PET-OMat-S (machine-learned potential) run on FeGa2Al6 in P-62m finished: C44 = 21.93 GPa, Poisson's ratio νH in the Hill approximation = 0.335, vL (polycrystal) = 5.441 km/s, polycrystalline shear wave velocity = 2.713 km/s, θD^el = 360.1 K
PET-OMat-S (machine-learned potential) run on TiNbN in P4/nmm finished: C44 = 90.74 GPa, Poisson's ratio νH in the Hill approximation = 0.298, vL (polycrystal) = 7.247 km/s, polycrystalline shear wave velocity = 3.889 km/s, θD^el = 550.7 K
PET-OMat-S (machine-learned potential) run on ruthenium iridium silicide (RuIr₂Si₂) in P3̄m1, #164 finished: C44 = 105.0 GPa, Poisson's ratio νH in the Hill approximation = 0.335, vL (polycrystal) = 5.176 km/s, polycrystalline shear wave velocity = 2.577 km/s, θD^el = 354.6 K
PET-OMat-S (machine-learned potential) run on NaLiCa2I6 in R3 finished: C44 = 8.65 GPa, Poisson's ratio νH in the Hill approximation = 0.303, vL (polycrystal) = 2.609 km/s, polycrystalline shear wave velocity = 1.386 km/s, θD^el = 136.6 K